Q: What does r2SCAN give for the point defect N_O (2-fold site) in K₂H₆CoP₂O₈ (space group C2/m, No. 12) (substituted fraction x = 1/16)?
A: The computed gap between filled and empty levels is 0.459 eV.

Task: estimate the r2SCAN+D4 result for the point defect V_P⁰ (site 2 of 3) in In₈P₃As₅ (space group R3m, No. 160) (simulation box of 48 atoms).
Answer: computed gap between filled and empty levels 0.000 eV